## amorphous SiO2 surface at a coverage of 4.1 OH per nm², O atom (in a molecule with no bond to the surface; bonded to H and C; donating an H bond to O) of intact adsorbed acetic acid, coverage 0.69 per nm²
PBEsol ΔSCF on r2SCAN+rVV10 geometries results
remark: not checked against measurements; one small patch, and a learned potential made the glass; the surface is metastable, as it has a lower form
core-level O 1s binding-energy shift (relative to O bonded to H and C in gaseous AcOH): -0.52 eV

## elementary step *SiH → *H + *Si on Rh(211)
harmonic transition-state theory on RPBE//rev-vdW-DF2 results
log10 of the forward rate constant in s⁻¹ (200 °C): 13.0
log10 of the forward rate constant in s⁻¹ (300 °C): 13.1
log10 of the forward rate constant in s⁻¹ (400 °C): 13.1
log10 of the backward rate constant in s⁻¹ (300 °C, per site at unit coverages): 10.1

## gaseous RuI(CO), name: carbonyliodoruthenium
ωB97M-V without VV10//ωB97X-D3(BJ) results
remark: not checked against measurements; a ground state's spin is unsure
mean static electronic polarizability: 14.1 Å³

## gaseous tetrakis(diethylamido)hafnium (Hf(NEt2)4), N atom (bonded to 2 C and Hf; one of 4 alike), isolated molecule
RPBE ΔSCF on r2SCAN+rVV10 geometries results
remark: its lab check passed, but lacked some of these elements
core-level N 1s binding energy (from the vacuum level, calibrated to one measured line): 402.45 eV
core-level N 1s binding-energy shift (relative to N bonded to 3 H in gaseous NH3): -3.07 eV

## the reaction CH2CCH2* → CH2C* + CH2* on Si-terminated tetragonal WSi2(112)
RPBE//rev-vdW-DF2 results
remark: not checked against measurements; the surface itself rearranges
reaction energy (each species adsorbed separately): 0.15 eV

## gaseous Ru(CO)3, name: tricarbonylruthenium
r2SCAN-D4//ωB97X-D3(BJ) results
electronic energy of the triplet relative to the singlet: 0.35 eV

## defect complex of an oxygen vacancy and an added fluorine atom near the a-Al2O3/a-InGaZnO4 heterointerface, 0.6 Å into the amorphous Al2O3 from interface 1
r2SCAN meta-GGA results
remark: one site in one model; a lower structure may be missing; not checked against measurements
binding energy (positive if bound) relative to a free F atom (Fermi level at the VBM of amorphous InGaZnO4): 3.19 eV
binding energy (positive if bound) relative to a free F atom (Fermi level at mid-gap of amorphous InGaZnO4): 3.94 eV
binding energy (positive if bound) relative to a free F atom (Fermi level at the CBM of amorphous InGaZnO4): 4.70 eV

## Ni in place of one Cu atom 4.1 Å below the Cu(111) surface
rev-vdW-DF2 results
remark: this method missed its lab check on pure metals
substitution energy (Ni taken from ferromagnetic solid Ni, Cu returned to solid Cu): -0.07 eV

## clean m-HfO2(-111), one impact of a neutral 25 eV He atom, incident along the normal, aimed at a point 0.1 Å from the highest Hf atom, on a line that passes 1.69 Å from O at the top and 0.10 Å from Hf 0.9 Å below the top, slab at 0 K, depths below the host's highest atom, negative above it
r2SCAN molecular dynamics results
remark: one trajectory, not a mean
depth of the projectile (at 0.4 fs): -2.72 Å
depth of the projectile (at 2.2 fs): -2.07 Å
depth of the projectile (at 4.1 fs): -1.42 Å
depth of the projectile (at 6 fs): -0.77 Å
depth of the projectile (at 8.9 fs): -0.10 Å
depth of the projectile (at 11.4 fs): -0.64 Å

## isolated system of one neutral carbon atom and one neutral sulfur atom, lowest electronic state found, relative to the separate atoms
scalar-relativistic ωB97M-V results
remark: not checked against measurements; the basis may hold a barely bound electron too tightly
interaction energy (0.15 Å apart): 3815.3 eV

## amorphous indium gallium zinc oxide with an atomic ratio of In:Ga:Zn = 4:2:3, Zn atom (bonded to 4 O at 1.87 to 2.05 Å), defect-free, quenched sample 2
LAK on r2SCAN geometries results
remark: such values missed their lab check; a learned potential made the glass
quadrupole coupling C_Q of ⁶⁷Zn: 22.1 MHz

## Pca2₁ ZrO2 with In on 3.12% and Nb on 3.12% of the cation sites, stress-free, one quasi-random Zr30InNbO64 cell
r2SCAN+rVV10 results
remark: not checked against measurements
mean optical permittivity: 5.09

## cubic In2O3, boron interstitial, charge +3, no free-carrier scattering, 1e20 defects/cm³
HSE06 (partly with r2SCAN force constants) + T-matrix and Boltzmann transport results
remark: the same calculation in r2SCAN missed its lab check on dopants that give free carriers; the defect's scattering is probably a little low
lattice thermal conductivity at 300 K (with only the defect's force-constant change, as if it had no mass): 9.47 W/(m K)

## Sr-substituted Pbca ZrO2 (antipolar orthorhombic), Sr/(all cations) = 3.12%, compensating O vacancy site fraction = 1.56%, clamped to the polar phase's (001) plane at +2% biaxial strain, in its own lowest orientation, one quasi-random Zr31SrO63 cell
DFT (PBEsol) results
remark: not checked against measurements
shortest edge of the pseudocubic cell: 4.957 Å
middle edge of the pseudocubic cell: 5.157 Å
longest edge of the pseudocubic cell: 5.372 Å

## Si4O5N2 in the amorphous state, one CH4 molecule
r2SCAN on r2SCAN+rVV10 geometries results
remark: not checked against measurements; a learned potential made the glass
solution energy at the lowest site (from the free gas, negative if bound, median over 5 cells): 0.22 eV

## amorphous Si3N4 substrate covered with NH2 at 4.3 per nm² and NH at 4.3 per nm², etch step (*N)2SiF2 + HF(g) + H2O(g) → (*N)SiF3 + *NH + H2O(g) (HF breaking the Si-N back bond, with H2O as the proton's relay; once the site has reacted with 1 HF), at the Si that starts bonded to F at 1.59, F at 1.61, N at 1.73 and N at 1.75 Å, whose 1.73 Å bond breaks, 1.16 nm² cell
HSE06-D3(BJ)//r2SCAN+rVV10 with a ωB97M-V cluster correction results
remark: not checked against measurements; its edge-sharing tetrahedra may be unusually reactive; one patch of a glass that a learned potential made; one site of one small amorphous model; the surface is metastable, as it has a lower form
reaction energy (from the separated reactants to the separated products): -0.17 eV
reaction energy (from the separated reactants to the adsorbed products, before desorption): -0.70 eV